{"compound": "HfNiPtZn", "space_group": "I-4m2, #119", "method": "DFT-r2SCAN", "incompressibility [GPa]": 183}
{"compound": "K2NaInF6", "space_group": "Fm-3m, #225", "method": "DFT-r2SCAN", "incompressibility [GPa]": 46}
{"compound": "Ru2GeP", "space_group": "P2_1/c, #14", "method": "DFT-r2SCAN", "incompressibility [GPa]": 216}
{"compound": "Pt2SnGe", "space_group": "Pmmn", "method": "DFT-r2SCAN", "incompressibility [GPa]": 154}
{"compound": "Hf3Ni4Sb2As2", "space_group": "I-42m, #121", "method": "DFT-r2SCAN", "incompressibility [GPa]": 126}
{"compound": "BaAg2Zn4", "space_group": "I4/mmm", "method": "DFT-r2SCAN", "incompressibility [GPa]": 63}
{"compound": "yttrium nickel manganite", "space_group": "C2/m, #12", "method": "r2SCAN+U", "incompressibility [GPa]": 181}
{"compound": "Li2SeO4·H2O", "space_group": "P2_1, #4", "method": "DFT-r2SCAN", "incompressibility [GPa]": 22}
{"compound": "ScNi3B2", "space_group": "Imma", "method": "DFT-r2SCAN", "incompressibility [GPa]": 220}
{"compound": "Ca4InGe3", "space_group": "Pmm2, #25", "method": "DFT-r2SCAN", "incompressibility [GPa]": 47}
{"compound": "Zr4PdPt", "space_group": "Cmmm, #65", "method": "DFT-r2SCAN", "incompressibility [GPa]": 138}
{"compound": "TiPd6Al", "space_group": "P4/mmm", "method": "DFT-r2SCAN", "incompressibility [GPa]": 189}